Simulation summary

r²SCAN molecular dynamics run on cubic GaSb (space group F-43m, no. 216), Sb recoil, single 8.29 eV recoil event, 4 Ga nearest neighbours, 144-atom supercell at 0 K, initial velocity ~3° from [-1-1-1] and 3° from the vector to one of those neighbours, aimed to miss the Ga atom 2.6 Å ahead by 0.1 Å finished: excess potential energy over the defect-free crystal at t = 78.62 fs = 3.24 eV, excess potential energy over the defect-free crystal at t = 116.84 fs = 5.49 eV, excess potential energy over the defect-free crystal at t = 172.91 fs = 6.15 eV, excess potential energy over the defect-free crystal at t = 255.41 fs = 5.96 eV, excess potential energy over the defect-free crystal at t = 382.91 fs = 5.81 eV, excess potential energy over the defect-free crystal at t = 577.91 fs = 5.61 eV
DFT-HSE06 run on zinc blende GaAs, substitutional B on the Ga site adjacent to a Ga antisite on the As site (B_Ga–Ga_As), charge -1, spin 1/2, about Cs symmetry, nucleus: Ga with 4 As at 2.46 to 2.47 Å, 6.21 Å from the atom with the most spin, mean of 2 alike finished: spin-up minus spin-down electron count in the atom's Voronoi cell = 0.024 electrons, s-orbital spin population in the atom's PAW sphere = 0.004 electrons, p contribution to the site's PAW-sphere spin magnetisation = 0.015 electrons, d-projected spin magnetization within the atom's PAW sphere = 0.003 electrons
r²SCAN ΔSCF on r²SCAN+rVV10 geometries run on ZnO(0001) (wurtzite, hydroxylated, 5.6 bridging OH/nm²), surface Zn atom (bonded to 3 O, and to N of the adsorbate; 1.0 Å below the adsorbate-free surface's top heavy atom) beside intact adsorbed HfCp(NMe2)3, at a coverage of 0.92/nm² (remark: its lab check passed, but had no case like this; the slab has an unscreened polarization field; partly dissociated, with a bond stretched by over 18%; the slab's own field lowers the top's lines by roughly 0.2 eV against the substrate's; a bond of the surface opens; less sure, as electrons probably drifted into a level that the hole pulls down) finished: zinc 2p3/2 core-electron binding energy shift (ΔCEBE) from the same level in the substrate = 0.06 eV
r²SCAN+rVV10//rev-vdW-DF2 run on CH2 adsorbed on Al/Sc-terminated Al3Sc(111) precovered with 8.6 CH3 per nm², 1.16 nm² cell (remark: the same calculation in rev-vdW-DF2 missed its lab check on clean surfaces) finished: E_form using CH4 gas and H2 gas as references = 1.27 eV, ΔE_ads relative to the clean surface (positive = weaker adsorption) = 0.87 eV
DD-PBE0 on HSE06 geometries run on wurtzite GaN (space group P63mc, no. 186), substitutional Cd on the Ga site adjacent to substitutional Zn on the Ga site (Cd_Ga–Zn_Ga), charge 0, spin 1, about C1 symmetry, nucleus: Cd with 4 N at 2.12 to 2.23 Å, part of the defect, 2.17 Å from the atom with the most spin finished: spin-up minus spin-down electron count in the atom's Voronoi cell = 0.071 electrons
DFT-HSE06 run on wurtzite AlN, substitutional Mg on the Al site adjacent to substitutional Ti on the Al site (Mg_Al–Ti_Al), charge -1, spin 1/2, about Cs symmetry, nucleus: Mg with 4 N at 2.01 to 2.07 Å, part of the defect, 3.0 Å from the atom with the most spin (remark: the isotropic part lacks core polarization) finished: smallest-magnitude principal value of the ²⁵Mg hyperfine tensor = -0.12 MHz, ²⁵Mg HFC principal component A_ii (middle in magnitude) = 0.35 MHz, largest-magnitude principal value of the ²⁵Mg hyperfine tensor = 0.45 MHz
r²SCAN ΔSCF on r²SCAN+rVV10 geometries run on clean (100)-oriented TiN surface, O atom (bonded to Mo, and to Ti of the surface) of intact adsorbed MoOCl4, at a coverage of 0.86/nm² (remark: not checked against measurements; partly dissociated, with a bond stretched by over 18%; may be in another magnetic state) finished: O 1s BE shift, initial-state part (adsorbate-free surface WF added, reference: O bonded to Mo in gas-phase MoOCl4) = -4.43 eV
CCSD(T)//ωB97X-D3(BJ) run on gas-phase dissociative ionization e⁻ + Nb(NtBu)F → NbF + NtBu⁺ (rearranged) + 2 e⁻ (remark: not checked against measurements; some of this molecule's thresholds have a large triples correction) finished: thermochemical onset at 0 K = 11.80 eV
PBEsol ΔSCF on r²SCAN+rVV10 geometries run on bare Cu(111) surface, surface Cu atom (bonded to H and 9 Cu; level with the adsorbate-free surface's top heavy atom; one of 2 alike) beside the adsorbed product of the step OH* → O* + H* (earlier: OH is adsorbed alone), at a coverage of 1.14/nm² (remark: the product may have lower forms) finished: Cu 2p3/2 binding energy (referenced to the Fermi level, calibrated to one measured line) = 932.73 eV, copper 2p3/2 core-electron binding energy shift (ΔCEBE) from the same level in the substrate = -0.08 eV
r²SCAN+rVV10 run on low-cristobalite SiO2(101) carrying 4.9 single (Q³) SiOH groups per 100 Å², reaction O-ZrI3* + NH3 → O-ZrI2(NH2)* + HI (co-reactant's ligand exchange; following O-H* + ZrI4 → O-ZrI3* + HI; the grafted Zr is bonded to one O and one OH of the surface), computational cell spanning 1.63 nm^2 (remark: not checked against measurements) finished: adsorption energy prior to reaction (negative values indicate binding) = -1.18 eV, ΔE from infinitely separated reactants to infinitely separated products = 0.93 eV, net energy change from isolated reactants to isolated products at the most favorable site examined = 0.73 eV, ΔE (separated reactants → adsorbed products, before desorption) = 0.37 eV, E_des of the gas-phase product = 0.57 eV
DFT-PBEsol run on single Mg adatom at a type-A step edge (square microfacet) of Zn(0001) (remark: the same calculation in r2SCAN+rVV10 missed its lab check on barriers) finished: activation energy for adatom hopping along the foot of the step = 0.087 eV, E_hop for descent over the step (from the upper edge) = 0.034 eV, descent saddle-point energy for the exchange mechanism, relative to the upper-edge adsorption site = 0.009 eV
RPBE//rev-vdW-DF2 run on dissociation of adsorbed SiHF3 into adsorbed SiF3 and H on Pt(111) (remark: not checked against measurements) finished: ΔE of reaction with adsorbates at infinite separation = -1.16 eV
PBEsol on r²SCAN+rVV10 geometries run on short-circuited Rh(111)/Hf0.5Zr0.5O2(111)/Rh(111) capacitor with the film in the ferroelectric Pca2_1 phase, 6 cation planes thick, ordered alloy, fcc Rh strained to fit the film, abrupt single-domain model, polarization counted from cubic fluorite, with 1/2 O removed and 1/2 F added for each outermost cation at its top interface, polarized toward the top interface (remark: not checked against measurements; includes any change in the interface's reconstruction) finished: energy change from the stoichiometric interface (relative to O2 and F2 at 0 K, uncorrected) = -0.26 eV per O replaced
LC-ωPBE-D3(BJ)/SMD//B3LYP-D4 run on oxidation by H2SO5 in water of the Si-C bond of SiF3-CH2SiH3, a molecular model of SiC or SiCO, 1 mol dm⁻³ preassociated etchant, 3 further water molecules treated explicitly, oxidation in more than one elementary step (remark: this method missed its lab check; in ωB97M-V/SMD it lies below a neighboring minimum, so is no barrier from that side) finished: G(TS1) − G(separated reactants) for Si–O bond formation with H transfer at 25 °C = 58.1 kJ/mol
DFT-HSE06 run on rutile TiO2 (space group P42/mnm), Re on Ti's site, net spin 3 μB at charge 0 and 4 μB at charge -1 (remark: the spin is unsure; depends on the cell's size; the host also self-traps holes; from an extrapolated curve; such barriers missed their lab check, and real ones can be far lower) finished: classical hole trapping barrier from configuration-coordinate potential energy curves, defect charge -1 before capture = 1.52 eV, hole capture barrier from Marcus theory (initial charge state -1) = 1.58 eV
r²SCAN+rVV10 run on (111) face of Cu2O with no preadsorbed species, etch step SF4(g) → F (on 1 Cu) + SF3 (on 1 O), with the surface's Cu-Cu, Cu-Cu, Cu-Cu, Cu-Cu and Cu-Cu formed, and Cu-Cu, Cu-Cu, Cu-Cu, Cu-Cu and Cu-Cu parted (SF4 breaking its S-F bond), lateral cell size: 1.24 nm² (remark: the reference surface relaxed to a lower form; the surface is metastable, as it has a lower form; charges from the smooth valence density) finished: net charge of the gas-derived atoms from Bader analysis of the adsorbed product state = -0.19 e
ωB97M-V/SMD//B3LYP-D4 run on aqueous Sn(OH)3-OSn(OH)3 + HF + H3O⁺ reaction (Sn–O cleavage, SnO2 cluster model), route starting with metal binding of the new group, in 1 M pre-associated etchant with 3 extra explicit solvent waters (remark: this method missed its lab check; includes the metal's uptake of water; the metal may hold too few waters; forms with a further bridge, which can be much lower, were left out) finished: reactant-complex free energy at 25 °C, referenced to the free reactants = -118.1 kJ/mol, G_rel of the 1st TS (Sn–F formation with 2-fold H transfer, 25 °C, separated reactants as reference) = -81.9 kJ/mol, Gibbs energy ΔG of the post-reactive complex relative to the reactants at infinite separation (25 °C) = -133.1 kJ/mol
RPBE run on B interstitial transport along the (131) twin in C54-structured TiSi2, axes ordered a < b < c (remark: not checked against measurements) finished: E_segr vs the same defect in bulk TiSi2 (<0 = bound) = -0.31 eV
PBE0-D3(BJ)/SMD//B3LYP-D4 with 12 explicit outer waters run on aqueous-phase deprotonation [La(C2H7O7P2)(H2O)7]²⁺ → [La(C2H6O7P2)(H2O)6]⁺ + H⁺ + H2O, ligand, in any protonation state: 1-hydroxyethane-1,1-diphosphonate (remark: the same calculation in ωB97M-V/SMD missed its lab check; the method's mean absolute error on like measurements is 2.2 log units) finished: −log K_a at 25 °C = -3.8
PBEsol at r²SCAN's lattice run on alpha-quartz GeO2 (space group P3121), Al on Ge's site next to N on O's site, charge +1, C1 symmetry, local vibrational mode: the 2nd highest of 5 found about its light atoms, in a phonon gap (remark: its lab check passed, but had no case like this) finished: harmonic frequency = 686 cm^-1
r²SCAN+rVV10 with PBEsol's Born charges and ε∞ run on anatase TiO2 co-doped with 1 Dy on Ti and 1 F on O sites per 16 formula units, lowest-energy configuration located, no residual stress, space group Pm, ideal anatase a ≤ b, single domain, 0 K, constant-strain (clamped) conditions (remark: this method missed its lab check; functionals give different space groups; the cell is polar, so this may be a frozen ferroelectric's response) finished: mean static dielectric constant ε_0 = 47.3, static dielectric constant along a = 50.4, static relative permittivity along the b axis = 65.2, static ε_r along c = 26.4
r²SCAN+rVV10//rev-vdW-DF2 run on cleavage of SiH2I2* into SiHI2* + H* on a tetragonal WSi2(112) slab terminated by Si and pre-covered by 6.4 CH per nm², periodic surface cell of 1.24 square nanometres (remark: the same calculation in rev-vdW-DF2 missed its lab check on clean surfaces' barriers; the surface itself rearranges; the layer rearranges into a higher form than its reference, and a lower one may exist; the saddle is mainly another motion than the bond's breaking) finished: forward activation barrier from the adsorbed reactant = 0.72 eV, E_a,rev (from separately adsorbed products) = 1.59 eV, E_TS(covered) − E_TS(clean), both relative to the gas phase = 0.51 eV
DFT-r2SCAN run on amorphous indium-gallium oxide (1:5 In:Ga), O atom (bonded to 1 In and 2 Ga; 3.75 Å from the defect) at an O vacancy holding one H (charge +1; as H on metal; the missing O was bonded to 1 In and 2 Ga; nearest metals Ga at 1.6 Å, Ga at 2.0 Å, In at 2.5 Å, Ga at 3.3 Å and Ga at 3.6 Å) (remark: not checked against measurements; a learned potential made the glass; without the cell's charged background, about 0.2 eV higher per unit of positive charge; with the core hole its sign may differ) finished: O 1s BE shift (initial state only) vs. mean O BE of the defect-free film = 0.12 eV, change in the atom's initial-state O 1s binding energy on introducing the defect = 0.05 eV
HSE06 on r²SCAN geometries run on amorphous gallium-zinc oxide (1:2 Ga:Zn), Ga atom (bonded to 4 O; 3.60 Å from the defect) (the higher in coupling of 2 such) at an O vacancy holding one H (charge +1; as H on metal; the missing O was bonded to 1 Ga and 3 Zn; nearest metals Ga at 1.8 Å, Zn at 2.3 Å, Zn at 2.4 Å, Zn at 2.5 Å and Zn at 3.6 Å) (remark: such values missed their lab check; a learned potential made the glass) finished: ⁷¹Ga quadrupolar coupling constant C_Q = 18.6 MHz